Calculated properties

gaseous VCpF⁻ (quintet, anion of: (cyclopentadienyl)fluorovanadium) was studied in r2SCAN-D4//ωB97X-D3(BJ) (remark: the singlet is spin-contaminated, so the true gap may differ much; a ground state's spin is unsure; the ion is at best metastable), where its E$_{el}$(S = 0) − E$_{el}$(S = 2) equals 0.48 eV.